First-principles data

TASK predicts that Zn on Hf's site near the interface of amorphous HfO2 on amorphous InGaZn4O7 (2.5 Å into the amorphous HfO2 from interface 1, at a site bonded to 7 O) (remark: one site in one model; the same calculation in HSE06 missed its lab check) has an effective correlation energy U (charge 0) of 0.84 eV and an effective correlation energy U (charge -1) of -0.56 eV. HSE06 hybrid DFT gives O_i near the a-HfO2/a-InGaZnO4 interface (interface 1, 3.8 Å deep in a-HfO2, charge +2 bonded to 3 Hf, charge -2 bonded to 1 Ga + 2 Hf + 1 In) (remark: one site in one model; the defect moves or rebonds away from this site; its depth differs with its charge; this method missed its lab check) an effective correlation energy U (charge -1) of -1.88 eV. HSE06 hybrid DFT gives interstitial H near the interface of amorphous Al2O3 on β-Ga2O3(-201) (0.2 Å into the β-Ga2O3 from interface 1, bonded to 1 O at charge +1, bonded to 3 Al at charge -1) (remark: one site in one model; this method missed its lab check) an effective correlation energy U (charge 0) of -3.13 eV. HISS predicts that As on Ga's site near the interface of Al2O3 on cation-terminated In0.5Ga0.5As(001) (3.1 Å into the In0.5Ga0.5As from interface 1, the upper cation-terminated (001) face of In0.5Ga0.5As against Al2O3, at a site bonded to 4 As) (remark: one site in one model; the defect moves or rebonds away from this site; the same calculation in HSE06 missed its lab check) has an effective correlation energy U (charge +1) of 0.16 eV. HSE06 hybrid DFT predicts that an O vacancy near the o-HfO2(100)/a-Al2O3 interface (at a depth of 1.3 Å in amorphous Al2O3 from interface 1, 3-fold coordinated by Al) (remark: one site in one model; includes a wider rearrangement of the stack; not converged with the cell's size; a lower structure may be missing; this method missed its lab check) has an effective correlation energy U (charge +1) of -1.22 eV. HSE06 hybrid DFT predicts that a near-interface V_Si at SiO2/4H-SiC(1-100) (4-fold C-coordinated site in 4H-SiC, 3.8 Å away from interface 2) (remark: one site in one model; the defect moves or rebonds away from this site; this method missed its lab check) has an effective correlation energy U (charge +1) of 0.68 eV, an effective correlation energy U (charge 0) of 0.55 eV and an effective correlation energy U (charge -1) of -0.03 eV. DD-PBE0 predicts that N_O in amorphous Ga-Zn oxide (Ga:Zn = 1:5) (on a fourfold-coordinated O site with Zn neighbors at 1.85, 1.94, 2.02 and 2.44 Å in the defect-free host) (remark: a learned potential made the glass; not checked against measurements, and a related check on crystals missed; a single hole may be bound too weakly; one site in one model; includes a lasting rearrangement of the glass) has an effective correlation energy U of -0.17 eV. HSE06 hybrid DFT gives a vacant N site near the interface of SiO2 on both polar faces of GaN (1.3 Å into GaN from interface 1, Ga-face GaN (0001) / SiO2, 4-fold Ga coordination) (remark: one site in one model; the defect moves or rebonds away from this site; includes a wider rearrangement of the stack; a lower state of another sort isn't counted; not converged with the cell's size; this method missed its lab check) an effective correlation energy U (charge +2) of -0.51 eV. HSE06 hybrid DFT gives a vacant Al site near the interface of Si3N4 on both polar faces of Al0.25Ga0.75N (3.9 Å into Al0.25Ga0.75N from interface 2, N-face Al0.25Ga0.75N (000-1) / Si3N4, 4-fold N coordination) (remark: one site in one model; a nearby site is lower; a lower state of another sort isn't counted; the defect moves or rebonds away from this site; not converged with the cell's size; this method missed its lab check) an effective correlation energy U (charge -2) of 0.24 eV. HSE06 hybrid DFT predicts that V_Si near the interface of HfO2/SiO2 on Si(110) (in Si, d = 2.8 Å from interface 1 (top Si(110) face/SiO2), site CN = 4 (Si)) (remark: one site in one model; this method missed its lab check) has an effective correlation energy U (charge -1) of -0.25 eV. HISS predicts that a missing Ga atom near the Al2O3/Ga-terminated GaAs(001) interface (0.8 Å into the GaAs from interface 1, the upper cation-terminated (001) face of GaAs against Al2O3, site bonded to 2 As + 2 O) (remark: one site in one model; includes a wider rearrangement of the stack; not converged with the cell's size; the same calculation in HSE06 missed its lab check) has an effective correlation energy U (charge 0) of -0.35 eV. TASK gives interstitial O near the interface of monoclinic HfO2(001) on amorphous SiO2 (5.2 Å into the amorphous SiO2 from interface 2, bonded to 1 O + 2 Si at charge +1, bonded to 2 Si at charge -2) (remark: one site in one model; the same calculation in HSE06 missed its lab check) an effective correlation energy U (charge 0) of 2.70 eV. r2SCAN meta-GGA gives Sb_Si near the Si4O5N2/Si(001) interface (z = 1.2 Å into a-Si4O5N2 (z = 0 at interface 2), bonding neighbors: 1 N, 3 O) (remark: one site in one model; not converged with the cell's size; the same calculation in HSE06 missed its lab check) an effective correlation energy U (charge 0) of 0.22 eV. HSE06 hybrid DFT predicts that V_Ge near the GeO2/Ge(001) interface (8.4 Å deep on the Ge side of interface 2, 4 Ge bonds at the site) (remark: one site in one model; not converged with the cell's size; this method missed its lab check) has an effective correlation energy U (charge 0) of 0.36 eV, an effective correlation energy U (charge -1) of 0.14 eV, an effective correlation energy U (charge -2) of 0.47 eV and an effective correlation energy U (charge -3) of 0.27 eV. HISS gives an O vacancy near the interface of amorphous Al2O3 on monolayer MoS2 (4.4 Å into the amorphous Al2O3 from interface 1, at a site bonded to 3 Al) (remark: one site in one model; includes a wider rearrangement of the stack; not converged with the cell's size; a lower structure may be missing; the same calculation in HSE06 missed its lab check) an effective correlation energy U (charge +1) of -0.36 eV. r2SCAN meta-GGA gives a vacant As site close to the coherent, pseudomorphic In0.5Ga0.5P/GaAs(001) interface (2.1 Å into the GaAs from interface 1, site bonded to 4 Ga) (remark: one site in one model; the same calculation in HSE06 missed its lab check) an effective correlation energy U (charge +2) of -0.24 eV, an effective correlation energy U (charge +1) of 0.92 eV and an effective correlation energy U (charge 0) of -0.01 eV. HSE06 hybrid DFT gives an interstitial H atom near the interface of a Si3N4 layer on Si(111) (within amorphous Si3N4, 0.1 Å off interface 2, attached to 1 N in charge state q = +1, to 1 Si in charge state q = -1) (remark: one site in one model; this method missed its lab check) an effective correlation energy U (charge 0) of 0.05 eV. HISS gives H_i near the a-Al2O3/bixbyite In2O3(001) interface (7.3 Å into bixbyite In2O3 from interface 1, bonded to 1 O in charge state +1 and to 2 In in charge state -1) (remark: one site in one model; its depth differs with its charge; the same calculation in HSE06 missed its lab check) an effective correlation energy U (charge 0) of -3.17 eV. HSE06 hybrid DFT gives interstitial O near the interface of SiO2 on Si3N4 (1.4 Å into the amorphous Si3N4 from interface 2, bonded to 2 Si at charge +2, bonded to 2 Si at charge -2) (remark: one site in one model; its depth differs with its charge; this method missed its lab check) an effective correlation energy U (charge -1) of -1.60 eV. HSE06 hybrid DFT predicts that a vacant As site close to the coherent, pseudomorphic In0.5Al0.5As/In0.5Ga0.5As(001) interface (d_int = 8.1 Å in In0.5Al0.5As (interface #2), 1NN shell: 2 Al, 2 In) (remark: one site in one model; this method missed its lab check) has an effective correlation energy U (charge 0) of -0.18 eV. HISS gives F_i near the a-HfO2/a-InGa3Zn2O8 interface (within amorphous InGa3Zn2O8, 5.4 Å off interface 1, attached to 1 Ga in charge state q = +1, to 2 Zn in charge state q = -1) (remark: one site in one model; includes a wider rearrangement of the stack; involves a charge at which the stack's own anions bond to each other; the defect moves or rebonds away from this site; the same calculation in HSE06 missed its lab check) an effective correlation energy U (charge 0) of -1.73 eV. TASK predicts that iron on the gallium site near the interface of a-Al2O3 on a-InGa3Zn2O8 (at a depth of 0.4 Å in amorphous InGa3Zn2O8 from interface 1, 4-fold coordinated by O) (remark: one site in one model; includes a wider rearrangement of the stack; not converged with the cell's size; an unsure charge correction) has an effective correlation energy U (charge +2) of 0.19 eV, an effective correlation energy U (charge +1) of 0.07 eV and an effective correlation energy U (charge 0) of 2.74 eV. r2SCAN meta-GGA predicts that interstitial N near the interface of amorphous HfO2 on amorphous In3GaZn2O8 (0.6 Å into the amorphous In3GaZn2O8 from interface 2, bonded to 2 O at charge +3, bonded to 2 Hf + 1 In + 1 O at charge -1) (remark: one site in one model; includes a wider rearrangement of the stack; not converged with the cell's size; the same calculation in HSE06 missed its lab check) has an effective correlation energy U (charge +2) of 0.47 eV, an effective correlation energy U (charge +1) of -0.12 eV and an effective correlation energy U (charge 0) of 0.72 eV. HSE06+D3(BJ) gives interstitial H near the interface of amorphous Al2O3 on monolayer WSe2 (0.4 Å into the monolayer WSe2 from interface 2, bonded to 1 O at charge +1, bonded to 1 Al at charge -1) (remark: one site in one model; includes a wider rearrangement of the stack; not converged with the cell's size; a charge may be bound only by the small cell; its depth differs with its charge; this method missed its lab check) an effective correlation energy U (charge 0) of -2.42 eV. r2SCAN meta-GGA gives interstitial H near the interface of SiO2 on the polar faces of Al0.25Ga0.75N (2.4 Å into the amorphous SiO2 from interface 1, the metal face, (0001), of Al0.25Ga0.75N against SiO2, bonded to 1 O at charge +1, bonded to 1 Al + 1 Si at charge -1) (remark: one site in one model; the H stays a proton, with its electrons on the stack's own atoms; its depth differs with its charge; the same calculation in HSE06 missed its lab check) an effective correlation energy U (charge 0) of -2.13 eV. HISS predicts that interstitial H near the interface of amorphous HfO2 on amorphous In2O3 (3.4 Å into the amorphous HfO2 from interface 1, bonded to 1 O at charge +1, bonded to 2 Hf at charge -1) (remark: one site in one model; not converged with the cell's size; its depth differs with its charge; the same calculation in HSE06 missed its lab check) has an effective correlation energy U (charge 0) of -5.57 eV. r2SCAN meta-GGA gives interstitial O near the interface of amorphous ZrO2 on amorphous SiO2 (0.4 Å into the amorphous ZrO2 from interface 1, bonded to 1 O + 1 Zr at charge +2, bonded to 1 Si + 1 Zr at charge -2) (remark: one site in one model; includes a wider rearrangement of the stack; not converged with the cell's size; the same calculation in HSE06 missed its lab check) an effective correlation energy U (charge +1) of 0.80 eV, an effective correlation energy U (charge 0) of 0.09 eV and an effective correlation energy U (charge -1) of -0.24 eV. TASK predicts that a Si vacancy near the interface of Al2O3 on Si(001) (4.6 Å into the Si from interface 2, the lower (001) face of Si against Al2O3, at a site bonded to 4 Si) (remark: one site in one model; the same calculation in HSE06 missed its lab check) has an effective correlation energy U (charge +1) of 0.22 eV. TASK gives a Si vacancy near the relaxed Si0.5Ge0.5(001)/SiO2 interface (d_int = 8.9 Å in Si0.5Ge0.5 (interface #2), 1NN shell: 2 Ge, 2 Si) (remark: one site in one model; a nearby site is lower; a lower state of another sort isn't counted; the same calculation in HSE06 missed its lab check) an effective correlation energy U (charge -3) of 0.17 eV. r2SCAN meta-GGA predicts that O at an interstitial site in amorphous In-Ga-Zn oxide (In:Ga:Zn = 1:2:1 at. ratio) (at a site where it rests at charge 0 as a peroxide ion, with O bonded to In at 2.11 Å, In at 2.21 Å, and O bonded to Zn at 2.03 Å, Zn at 2.21 Å, In at 2.25 Å) (remark: a learned potential made the glass; not checked against measurements, and a related check on crystals missed; a single hole may be bound too weakly; one site in one model) has an effective correlation energy U of -0.68 eV. r2SCAN meta-GGA gives interstitial Si near the interface of SiO2 on Si(001) (model 3) (5.4 Å into Si from interface 1, 4 Si bonds at q = +2, 4 Si bonds at q = -1) (remark: one site in one model; the defect moves or rebonds away from this site; its depth differs with its charge; the same calculation in HSE06 missed its lab check) an effective correlation energy U (charge +1) of 0.00 eV and an effective correlation energy U (charge 0) of 0.60 eV. HSE06+D3(BJ) gives interstitial O near the interface of amorphous HfO2 on monolayer WS2 (3.7 Å into the amorphous HfO2 from interface 2, bonded to 2 Hf at charge 0, bonded to 4 Hf at charge -2) (remark: one site in one model; includes a wider rearrangement of the stack; the defect moves or rebonds away from this site; its depth differs with its charge; this method missed its lab check) an effective correlation energy U (charge -1) of -1.37 eV.